DFT results

AlB2-type YB2, iridium atom occupying an yttrium lattice site (IrY), substituted fraction x = 1/8 | r²SCAN | unit cell dimension a 3.233 angstrom | length of lattice vector c 3.813 angstrom | ⟨dNN⟩ (dopant site, 12-fold coordination) 2.624 angstrom | per-atom volume change ΔV/V0 -5.290 %
As1 P1 in P21/m, 2D slab, N = 2 layers | r²SCAN+D3(BJ) | CBM depth below vacuum 4.3 eV
Cu1 Sn2 Sr1 (001) in Cmcm, film thickness 4.5 Å | HSEsol | calculated band gap Eg 0.0 eV
Mg3 Sn1 Zn2 (110) in P4/mmm, film thickness 11.7 Å | BEEF-vdW | calculated band gap Eg 0.0 eV
Co5 Ti1 in Cmmm | MACE-MPA-0 (machine-learned potential) | Voigt–Reuss–Hill shear modulus 80.47 GPa | Young's modulus E in the Hill approximation 208.7 GPa | isotropic Poisson ratio (VRH) 0.297 | vL (polycrystal) 5.825 km/s | vt (polycrystal) 3.132 km/s | Debye temperature from elastic wave velocities 460.5 K
Hg1 In1 P1 Se1 (11-20) in R3m, film thickness 12.6 Å | HSE | calculated band gap Eg 1.4 eV
Al2 N1 P1 in Pmn21, neutral hydrogen interstitial (H(i)), 32-atom host supercell | r²SCAN+rVV10 (remark: doubtful: the moment doesn't fit the electron count, so bands are partly filled on this k-mesh) | total spin moment per cell 0.556 μ_B | largest atomic spin magnetic moment 0.063 μ_B
Ir1 Mn2 Si1 (110) in F-43m, film thickness 6.1 Å | HSE | total magnetic moment per atom 2.1 Bohr magnetons per atom